First-principles data

Crystal & Space group & Method & Shear modulus [GPa] & Young's modulus [GPa] & Poisson ratio & Density [g/cm³] & Hydrostatic bulk modulus [GPa] & Universal anisotropy index & expt. \\
\hline
Ga4AgPt3Y2 & P-4m2 & r²SCAN & 29.4 & 82.0 & 0.39 & 10.2 & 127 & 0.32 & - \\
In2Li2SiS6 & Cc & r²SCAN & 18.8 & 46.7 & 0.24 & 3.13 & 29.6 & 0.27 & density 3.203 g/cm³ (monoclinic, from X-ray cell) \\
GaRu2P & P4/mmm & r²SCAN & 89.8 & 240 & 0.34 & 9.76 & 244 & 1.1 & - \\
AgCs2Cl3 & Pnma & r2SCAN+rVV10 & 7.6 & 20.2 & 0.32 & 3.94 & 18.9 & 0.40 & - \\
BiYbCl6 & C2 & r2SCAN+rVV10 & 5.8 & 15.0 & 0.30 & 4.14 & 11.3 & 0.68 & - \\
CdCu2GeTe2Se2 & Fmm2 & r2SCAN+rVV10 & 22.9 & 60.9 & 0.33 & 5.93 & 59.5 & 0.89 & - \\
ScZr2Sb & Cmcm & r²SCAN & 42.1 & 109 & 0.29 & 6.17 & 85.2 & 0.82 & - \\
Dy(HCO2)3 & R3m & r²SCAN & 39.2 & 103 & 0.32 & 4.05 & 94.1 & 0.30 & - \\
iodine trioxide & P-1 & r2SCAN+rVV10 & 22.3 & 58.0 & 0.30 & 5.42 & 40.8 & 2.6 & - \\
ZnAuNi2 & P4/mmm & r²SCAN & 66.7 & 178 & 0.33 & 12.3 & 178 & 1.1 & - \\
Cr3GaN & P-4m2 & r²SCAN & 67.7 & 173 & 0.28 & 6.35 & 128 & 0.37 & - \\
SrCa2LaCu & P4/mmm & r²SCAN & 14.2 & 35.7 & 0.26 & 3.18 & 24.3 & 0.16 & - \\